Computed values

Task: estimate the HSE06@PBE result for a nanosheet of MoSeTe (#164) (layer count 2).
Answer: ionization energy 5.56 eV